Relaxed structures from a DFT study of interstitial Ni at the threading edge (a-type) dislocation in GaN (P63mc)

They can include metastable forms and reference structures, such as a clean host or a free molecule. Learned potentials proposed many of the starting structures, and made any amorphous part.

The defect in the dipole's cell (Ga340N340Ni), relaxed in r2SCAN:
681
Lattice="27.1054 0 -0.0001 1.511 27.6512 -0.0001 0 0 10.3674" pbc="T T T"
Ga 12.823 1.765 0
Ga 9.43 1.946 -0.001
Ga 4.125 4.739 0
Ga 7.87 4.751 0.001
Ga 17.974 9.807 0.003
Ga 21.073 9.777 0.002
Ga 14.911 9.939 0.002
Ga 24.163 9.858 0.001
Ga 11.895 10.122 0.002
Ga 27.192 10.053 0
Ga 19.517 12.548 0.005
Ga 22.576 12.575 0.003
Ga 16.494 12.691 0.004
Ga 25.583 12.775 0
Ga 13.497 12.886 0.003
Ga 10.523 13.116 0.002
Ga 7.511 13.281 0
Ga 21.033 15.269 0.003
Ga 18.048 15.424 0.006
Ga 24.012 15.481 0
Ga 15.069 15.653 0.004
Ga 12.073 15.853 0.006
Ga 2.893 15.972 0.001
Ga 9.041 16.008 0.004
Ga 5.965 16.051 0.002
Ga 19.641 18.109 0.003
Ga 16.716 18.409 0.005
Ga 13.687 18.594 0.009
Ga 1.272 18.683 0.001
Ga 10.614 18.74 0.006
Ga 4.377 18.793 0.001
Ga 7.502 18.811 0.003
Ga 18.836 21.12 0.017
Ga 15.554 21.274 0.008
Ga 12.323 21.441 0.003
Ga 9.11 21.539 0.002
Ga 5.893 21.556 -0.001
Ga 14.128 24.073 0.003
Ga 10.801 24.226 0.001
Ga 7.508 24.286 -0.001
Ga 15.939 26.657 0.005
Ga 12.552 26.837 0.002
Ga 9.177 26.994 -0.001
N 17.978 9.817 1.948
N 21.077 9.786 1.946
N 24.168 9.869 1.945
N 14.907 9.95 1.949
N 11.877 10.135 1.947
N 27.208 10.064 1.943
N 3.035 10.378 1.923
N 8.942 10.412 1.925
N 5.988 10.648 1.901
N 19.524 12.568 1.94
N 22.568 12.596 1.938
N 16.502 12.704 1.945
N 25.574 12.79 1.94
N 13.503 12.901 1.947
N 1.433 13.069 1.936
N 10.529 13.126 1.941
N 4.436 13.291 1.93
N 7.524 13.309 1.931
N 21.031 15.314 1.925
N 18.046 15.437 1.939
N 24.007 15.501 1.933
N 15.067 15.657 1.947
N 26.972 15.782 1.939
N 12.078 15.867 1.947
N 2.884 15.987 1.939
N 9.051 16.024 1.943
N 5.966 16.064 1.94
N 19.576 18.147 1.924
N 22.456 18.189 1.92
N 16.649 18.383 1.942
N 25.37 18.49 1.933
N 1.288 18.691 1.941
N 10.609 18.75 1.949
N 4.383 18.798 1.945
N 7.504 18.817 1.947
N 18.385 21.038 1.918
N 23.543 21.172 1.917
N 26.617 21.344 1.943
N 2.695 21.485 1.949
N 21.421 23.807 1.885
N 24.692 23.936 1.947
N 19.528 1.529 1.96
N 16.198 1.579 1.964
N 22.878 1.595 1.96
N 12.821 1.742 1.965
N 26.268 1.743 1.96
N 2.57 1.92 1.965
N 9.424 1.926 1.967
N 6 2.092 1.973
N 17.885 4.276 1.958
N 21.168 4.267 1.958
N 24.482 4.348 1.958
N 14.592 4.365 1.961
N 0.738 4.506 1.961
N 11.246 4.531 1.964
N 4.173 4.713 1.971
N 7.822 4.726 1.973
N 19.526 7.011 1.953
N 22.735 7.037 1.953
N 16.326 7.072 1.955
N 13.124 7.207 1.956
N 25.958 7.155 1.953
N 2.094 7.369 1.951
N 9.894 7.407 1.954
N 5.212 7.797 1.951
N 6.78 7.804 1.952
N 13.661 18.604 1.952
N 15.415 21.285 1.957
N 12.279 21.445 1.955
N 9.1 21.537 1.954
N 5.9 21.552 1.952
Ni 20.974 22.047 2.016
N 17.427 23.872 1.969
N 14.099 24.064 1.963
N 28.005 24.096 1.953
N 4.216 24.231 1.957
N 10.794 24.214 1.962
N 7.508 24.273 1.96
N 19.362 26.438 1.967
N 22.763 26.504 1.964
N 15.937 26.631 1.969
N 26.177 26.663 1.958
N 2.462 26.828 1.96
N 12.55 26.816 1.966
N 5.839 26.975 1.964
N 9.181 26.972 1.966
Ga 19.828 19.97 2.525
Ga 22.164 20.005 2.523
Ga 17.858 0.66 2.585
Ga 21.216 0.695 2.586
Ga 14.475 0.821 2.592
Ga 24.605 0.844 2.588
Ga 0.901 1.012 2.591
Ga 11.086 1.004 2.594
Ga 4.314 1.177 2.59
Ga 7.683 1.176 2.591
Ga 16.223 3.43 2.59
Ga 19.524 3.378 2.589
Ga 22.841 3.436 2.589
Ga 12.886 3.584 2.592
Ga 26.195 3.578 2.59
Ga 2.489 3.759 2.595
Ga 9.502 3.768 2.596
Ga 5.999 3.97 2.596
Ga 17.911 6.12 2.592
Ga 21.137 6.109 2.591
Ga 14.69 6.211 2.592
Ga 24.377 6.186 2.59
Ga 0.531 6.341 2.59
Ga 11.452 6.373 2.591
Ga 3.819 6.536 2.592
Ga 8.176 6.551 2.593
Ga 19.52 8.85 2.595
Ga 16.403 8.913 2.596
Ga 22.649 8.874 2.595
Ga 25.756 8.99 2.595
Ga 13.325 9.05 2.597
Ga 1.698 9.193 2.596
Ga 10.29 9.239 2.598
Ga 4.609 9.553 2.59
Ga 7.377 9.566 2.59
Ga 17.979 11.649 2.597
Ga 21.056 11.614 2.595
Ga 24.127 11.7 2.594
Ga 14.944 11.793 2.597
Ga 27.145 11.906 2.592
Ga 11.941 11.985 2.595
Ga 3.004 12.197 2.592
Ga 8.969 12.233 2.593
Ga 5.985 12.403 2.592
Ga 19.51 14.384 2.596
Ga 22.568 14.412 2.593
Ga 16.497 14.536 2.596
Ga 25.57 14.623 2.589
Ga 13.51 14.744 2.596
Ga 1.435 14.897 2.591
Ga 10.52 14.957 2.595
Ga 4.443 15.094 2.594
Ga 7.501 15.113 2.595
Ga 21.029 17.108 2.585
Ga 18.054 17.254 2.593
Ga 23.994 17.32 2.585
Ga 15.094 17.493 2.599
Ga 26.94 17.613 2.59
Ga 12.094 17.703 2.597
Ga 2.863 17.808 2.592
Ga 9.041 17.847 2.595
Ga 5.949 17.885 2.593
Ga 16.847 20.183 2.611
Ga 25.132 20.301 2.582
Ga 13.801 20.437 2.595
Ga 1.141 20.515 2.584
Ga 4.315 20.625 2.588
Ga 7.498 20.646 2.591
Ga 10.667 20.58 2.593
Ga 23.125 22.987 2.615
Ga 15.692 23.103 2.593
Ga 26.393 23.166 2.581
Ga 2.591 23.315 2.585
Ga 12.407 23.275 2.592
Ga 5.872 23.385 2.589
Ga 9.137 23.371 2.591
Ga 21.085 25.575 2.584
Ga 17.596 25.705 2.594
Ga 24.517 25.762 2.579
Ga 14.198 25.895 2.594
Ga 27.911 25.925 2.586
Ga 4.18 26.07 2.588
Ga 7.509 26.115 2.59
Ga 10.834 26.054 2.592
Ga 18.888 22.776 2.661
N 17.916 6.124 4.545
N 21.13 6.115 4.544
N 14.714 6.211 4.545
N 24.351 6.188 4.543
N 0.449 6.331 4.54
N 11.536 6.36 4.542
N 3.561 6.494 4.521
N 8.438 6.508 4.522
N 19.517 8.843 4.539
N 16.405 8.902 4.54
N 22.643 8.867 4.538
N 13.342 9.035 4.539
N 25.739 8.976 4.535
N 1.659 9.173 4.531
N 10.332 9.216 4.534
N 4.537 9.538 4.502
N 7.452 9.551 4.503
N 17.968 11.631 4.536
N 21.055 11.599 4.534
N 24.136 11.681 4.532
N 14.937 11.776 4.538
N 27.152 11.888 4.532
N 11.938 11.967 4.538
N 3 12.193 4.523
N 8.975 12.227 4.525
N 5.986 12.367 4.512
N 19.497 14.353 4.527
N 22.583 14.379 4.524
N 16.489 14.522 4.535
N 25.582 14.606 4.528
N 13.507 14.732 4.541
N 1.441 14.889 4.53
N 10.514 14.947 4.536
N 4.449 15.078 4.528
N 7.495 15.096 4.53
N 21.032 17.021 4.499
N 18.075 17.244 4.522
N 23.981 17.303 4.514
N 15.128 17.499 4.544
N 26.921 17.61 4.532
N 12.104 17.695 4.543
N 2.857 17.802 4.535
N 9.04 17.839 4.54
N 5.945 17.879 4.537
N 20.223 19.857 4.531
N 21.802 19.879 4.523
N 24.956 20.303 4.536
N 28.192 20.517 4.542
N 4.299 20.629 4.544
N 7.498 20.649 4.546
N 10.688 20.58 4.55
N 26.337 23.172 4.55
N 2.574 23.33 4.549
N 5.868 23.398 4.55
N 24.495 25.767 4.548
N 17.851 0.688 4.554
N 21.207 0.702 4.555
N 14.472 0.848 4.556
N 24.599 0.864 4.552
N 0.897 1.038 4.555
N 11.086 1.027 4.558
N 4.318 1.209 4.561
N 7.678 1.206 4.562
N 16.223 3.447 4.552
N 19.524 3.393 4.55
N 22.835 3.448 4.55
N 12.892 3.6 4.553
N 26.184 3.594 4.551
N 2.475 3.772 4.559
N 9.515 3.779 4.561
N 5.999 4.03 4.573
N 17.084 20.226 4.562
N 13.875 20.436 4.555
N 19.121 22.927 4.608
N 22.934 22.974 4.578
N 15.747 23.118 4.564
N 12.422 23.286 4.557
N 9.14 23.382 4.552
N 21.042 25.574 4.558
N 17.594 25.734 4.561
N 14.201 25.915 4.56
N 27.901 25.946 4.551
N 4.18 26.094 4.554
N 7.508 26.135 4.555
N 10.831 26.076 4.558
Ga 4.884 7.715 5.086
Ga 7.11 7.726 5.087
Ga 19.527 1.548 5.178
Ga 16.194 1.605 5.181
Ga 22.87 1.608 5.18
Ga 12.822 1.766 5.183
Ga 26.259 1.764 5.181
Ga 2.563 1.942 5.182
Ga 9.429 1.946 5.183
Ga 5.999 2.124 5.18
Ga 17.886 4.288 5.18
Ga 21.166 4.28 5.179
Ga 14.597 4.379 5.179
Ga 24.471 4.36 5.178
Ga 0.716 4.517 5.176
Ga 11.267 4.541 5.178
Ga 4.125 4.739 5.184
Ga 7.869 4.751 5.185
Ga 19.524 7.013 5.182
Ga 22.721 7.039 5.181
Ga 16.337 7.071 5.182
Ga 13.17 7.204 5.18
Ga 25.912 7.153 5.179
Ga 1.946 7.359 5.179
Ga 10.044 7.396 5.18
Ga 17.974 9.806 5.187
Ga 21.073 9.777 5.186
Ga 14.911 9.939 5.186
Ga 24.163 9.858 5.185
Ga 11.894 10.122 5.186
Ga 27.192 10.053 5.184
Ga 3.011 10.377 5.179
Ga 8.967 10.409 5.18
Ga 5.989 10.572 5.168
Ga 19.516 12.547 5.189
Ga 22.576 12.573 5.187
Ga 16.494 12.69 5.188
Ga 25.583 12.774 5.183
Ga 13.496 12.886 5.188
Ga 1.441 13.059 5.182
Ga 10.523 13.115 5.186
Ga 4.449 13.264 5.183
Ga 7.511 13.281 5.184
Ga 21.033 15.263 5.19
Ga 18.046 15.421 5.189
Ga 24.013 15.479 5.184
Ga 15.068 15.65 5.191
Ga 26.978 15.77 5.183
Ga 12.072 15.852 5.19
Ga 2.893 15.972 5.185
Ga 9.041 16.007 5.188
Ga 5.965 16.051 5.186
Ga 19.636 18.092 5.19
Ga 22.407 18.122 5.185
Ga 16.71 18.396 5.203
Ga 25.33 18.48 5.187
Ga 13.684 18.593 5.194
Ga 1.272 18.682 5.185
Ga 10.613 18.739 5.191
Ga 4.376 18.793 5.186
Ga 7.501 18.811 5.187
Ga 18.804 21.095 5.208
Ga 23.236 21.144 5.172
Ga 15.54 21.277 5.196
Ga 26.519 21.336 5.178
Ga 12.319 21.441 5.19
Ga 2.664 21.489 5.181
Ga 9.109 21.539 5.187
Ga 5.893 21.556 5.184
Ga 21.036 23.687 5.153
Ga 17.478 23.9 5.216
Ga 24.597 23.932 5.195
Ga 14.122 24.074 5.191
Ga 27.975 24.108 5.181
Ga 4.208 24.247 5.182
Ga 10.799 24.226 5.186
Ga 7.507 24.286 5.184
Ga 19.345 26.481 5.177
Ga 22.739 26.494 5.174
Ga 15.935 26.661 5.186
Ga 26.161 26.678 5.18
Ga 12.551 26.838 5.186
Ga 2.456 26.851 5.181
Ga 5.841 26.998 5.182
Ga 9.177 26.994 5.183
N 19.526 1.526 7.144
N 16.196 1.581 7.148
N 22.868 1.579 7.145
N 12.82 1.744 7.149
N 26.262 1.736 7.145
N 2.568 1.917 7.149
N 17.886 4.275 7.142
N 21.168 4.265 7.141
N 24.478 4.341 7.142
N 14.591 4.366 7.145
N 0.736 4.503 7.145
N 11.246 4.532 7.148
N 19.526 7.01 7.137
N 22.734 7.035 7.137
N 16.326 7.071 7.139
N 13.123 7.207 7.14
N 25.956 7.152 7.137
N 2.094 7.367 7.135
N 9.894 7.408 7.138
N 5.212 7.797 7.135
N 6.78 7.805 7.136
N 17.977 9.816 7.132
N 21.077 9.784 7.13
N 24.168 9.866 7.129
N 14.906 9.95 7.133
N 11.877 10.137 7.131
N 27.209 10.061 7.126
N 3.035 10.378 7.107
N 8.942 10.413 7.109
N 5.988 10.648 7.085
N 19.523 12.565 7.124
N 22.569 12.591 7.122
N 16.501 12.702 7.129
N 25.577 12.784 7.123
N 13.505 12.906 7.132
N 1.433 13.069 7.12
N 10.53 13.128 7.124
N 4.436 13.292 7.113
N 7.524 13.31 7.115
N 21.031 15.302 7.11
N 18.041 15.43 7.122
N 24.016 15.484 7.116
N 15.075 15.673 7.133
N 26.971 15.785 7.123
N 12.081 15.871 7.131
N 2.884 15.989 7.123
N 9.053 16.026 7.127
N 5.967 16.065 7.124
N 19.565 18.114 7.101
N 22.478 18.14 7.094
N 16.678 18.425 7.136
N 25.364 18.498 7.121
N 13.672 18.611 7.135
N 1.286 18.694 7.124
N 4.382 18.799 7.128
N 7.506 18.817 7.131
N 10.614 18.751 7.133
N 18.564 21.141 7.128
N 23.475 21.165 7.096
N 15.469 21.293 7.143
N 26.592 21.342 7.127
N 12.301 21.443 7.142
N 2.686 21.484 7.133
N 9.107 21.536 7.139
N 5.899 21.551 7.136
N 21.036 23.629 7.137
N 24.599 23.911 7.147
N 27.979 24.089 7.14
N 4.209 24.228 7.142
N 10.801 24.211 7.147
N 7.508 24.271 7.144
N 19.348 26.452 7.147
N 22.732 26.46 7.142
N 26.16 26.647 7.143
N 2.456 26.823 7.144
N 12.552 26.814 7.15
N 5.838 26.973 7.148
N 9.424 1.925 7.151
N 5.999 2.091 7.157
N 4.172 4.712 7.155
N 7.821 4.725 7.156
N 17.483 23.884 7.171
N 14.121 24.06 7.151
N 15.935 26.635 7.151
N 9.181 26.97 7.15
Ga 19.904 19.939 7.691
Ga 22.134 19.969 7.673
Ga 22.944 22.935 7.737
Ga 21.041 25.54 7.748
Ga 17.856 0.664 7.772
Ga 21.202 0.671 7.768
Ga 14.473 0.824 7.777
Ga 24.598 0.833 7.772
Ga 0.898 1.008 7.774
Ga 11.086 1.003 7.778
Ga 4.313 1.176 7.773
Ga 7.683 1.175 7.774
Ga 16.222 3.431 7.774
Ga 19.525 3.376 7.773
Ga 22.837 3.426 7.772
Ga 12.885 3.585 7.776
Ga 26.192 3.573 7.774
Ga 2.488 3.757 7.779
Ga 9.502 3.768 7.78
Ga 5.998 3.97 7.78
Ga 17.912 6.119 7.776
Ga 21.137 6.107 7.775
Ga 14.689 6.211 7.776
Ga 24.376 6.182 7.774
Ga 0.531 6.339 7.774
Ga 11.452 6.373 7.775
Ga 3.819 6.535 7.776
Ga 8.176 6.551 7.777
Ga 19.52 8.848 7.779
Ga 16.403 8.912 7.78
Ga 22.649 8.873 7.778
Ga 25.756 8.987 7.779
Ga 13.325 9.051 7.781
Ga 1.698 9.192 7.78
Ga 10.29 9.24 7.781
Ga 4.609 9.553 7.773
Ga 7.377 9.566 7.773
Ga 17.978 11.648 7.781
Ga 21.056 11.612 7.779
Ga 24.128 11.697 7.778
Ga 14.943 11.793 7.781
Ga 27.147 11.902 7.775
Ga 11.942 11.988 7.779
Ga 3.004 12.198 7.775
Ga 8.97 12.234 7.777
Ga 5.985 12.403 7.776
Ga 19.508 14.38 7.779
Ga 22.57 14.406 7.777
Ga 16.495 14.534 7.78
Ga 25.576 14.615 7.774
Ga 13.516 14.754 7.779
Ga 1.435 14.899 7.775
Ga 10.523 14.96 7.779
Ga 4.443 15.095 7.778
Ga 7.502 15.114 7.779
Ga 21.032 17.099 7.767
Ga 18.051 17.247 7.781
Ga 24.007 17.302 7.772
Ga 15.115 17.518 7.783
Ga 26.938 17.62 7.773
Ga 12.103 17.708 7.781
Ga 2.861 17.811 7.776
Ga 9.045 17.849 7.779
Ga 5.949 17.886 7.777
Ga 16.957 20.251 7.781
Ga 25.092 20.315 7.764
Ga 13.839 20.443 7.778
Ga 1.126 20.518 7.768
Ga 4.311 20.626 7.772
Ga 7.5 20.646 7.775
Ga 10.68 20.581 7.776
Ga 19.14 22.91 7.772
Ga 15.739 23.111 7.782
Ga 26.347 23.16 7.764
Ga 2.578 23.313 7.769
Ga 12.421 23.275 7.776
Ga 5.869 23.384 7.772
Ga 9.14 23.37 7.775
Ga 17.594 25.717 7.782
Ga 24.493 25.74 7.77
Ga 14.201 25.894 7.778
Ga 27.902 25.919 7.77
Ga 4.177 26.067 7.772
Ga 7.509 26.114 7.774
Ga 10.835 26.052 7.776
N 17.853 0.687 9.741
N 21.209 0.703 9.735
N 14.474 0.846 9.741
N 24.599 0.864 9.734
N 0.897 1.038 9.738
N 11.087 1.027 9.742
N 4.319 1.209 9.744
N 7.678 1.206 9.745
N 16.223 3.447 9.736
N 19.525 3.393 9.734
N 22.836 3.449 9.733
N 12.893 3.599 9.737
N 26.184 3.594 9.734
N 2.475 3.772 9.742
N 9.516 3.779 9.745
N 17.916 6.124 9.729
N 21.131 6.115 9.728
N 14.714 6.211 9.729
N 24.351 6.189 9.726
N 0.449 6.331 9.723
N 11.536 6.36 9.726
N 3.561 6.494 9.704
N 8.438 6.508 9.706
N 19.517 8.843 9.723
N 16.405 8.903 9.724
N 22.643 8.868 9.722
N 13.342 9.036 9.723
N 25.739 8.977 9.719
N 1.659 9.173 9.715
N 10.332 9.217 9.718
N 4.537 9.538 9.685
N 7.452 9.551 9.686
N 17.968 11.632 9.72
N 21.055 11.6 9.718
N 24.136 11.682 9.716
N 14.938 11.777 9.722
N 27.152 11.888 9.716
N 11.938 11.968 9.722
N 3 12.193 9.706
N 8.975 12.227 9.709
N 5.986 12.367 9.696
N 19.498 14.354 9.711
N 22.583 14.38 9.709
N 16.491 14.524 9.72
N 25.582 14.607 9.713
N 13.508 14.734 9.723
N 1.441 14.889 9.713
N 10.515 14.948 9.719
N 4.45 15.079 9.711
N 7.495 15.096 9.713
N 21.034 17.027 9.686
N 18.081 17.247 9.711
N 23.981 17.304 9.704
N 15.132 17.503 9.726
N 26.922 17.611 9.715
N 12.107 17.696 9.727
N 2.857 17.802 9.718
N 9.041 17.839 9.723
N 5.946 17.879 9.72
N 20.238 19.867 9.729
N 21.812 19.886 9.723
N 17.106 20.239 9.728
N 24.951 20.308 9.718
N 13.883 20.438 9.736
N 28.191 20.518 9.725
N 4.299 20.629 9.727
N 7.499 20.649 9.729
N 10.69 20.581 9.732
N 19.189 22.946 9.74
N 22.932 22.963 9.689
N 15.76 23.118 9.749
N 26.336 23.172 9.728
N 2.574 23.33 9.731
N 12.426 23.286 9.74
N 5.868 23.398 9.733
N 9.141 23.382 9.736
N 21.05 25.584 9.719
N 24.492 25.768 9.736
N 14.204 25.915 9.743
N 27.901 25.946 9.734
N 4.18 26.094 9.737
N 7.509 26.135 9.738
N 10.832 26.076 9.742
N 5.999 4.029 9.756
N 17.601 25.736 9.75
Ga 4.884 7.715 10.27
Ga 7.11 7.726 10.271
Ga 21.108 23.699 10.325
Ga 24.591 23.924 10.348
Ga 19.528 1.548 10.362
Ga 16.196 1.603 10.364
Ga 22.871 1.61 10.361
Ga 26.259 1.765 10.364
Ga 2.563 1.942 10.365
Ga 5.999 2.124 10.363
Ga 17.886 4.288 10.363
Ga 21.166 4.281 10.363
Ga 14.598 4.379 10.363
Ga 24.471 4.361 10.361
Ga 0.716 4.517 10.36
Ga 11.267 4.541 10.361
Ga 19.524 7.013 10.365
Ga 22.721 7.04 10.364
Ga 16.337 7.072 10.365
Ga 13.17 7.204 10.363
Ga 25.912 7.154 10.362
Ga 1.946 7.359 10.363
Ga 10.044 7.396 10.364
Ga 3.012 10.377 10.362
Ga 8.968 10.41 10.364
Ga 5.989 10.572 10.351
Ga 1.441 13.059 10.366
Ga 4.449 13.264 10.366
Ga 26.978 15.771 10.366
Ga 22.408 18.137 10.366
Ga 25.33 18.485 10.365
Ga 23.225 21.152 10.356
Ga 26.517 21.336 10.36
Ga 2.664 21.489 10.364
Ga 17.511 23.887 10.364
Ga 27.975 24.108 10.361
Ga 4.209 24.247 10.364
Ga 19.358 26.475 10.361
Ga 22.738 26.499 10.361
Ga 26.161 26.679 10.363
Ga 2.456 26.851 10.364
Ga 5.841 26.998 10.365
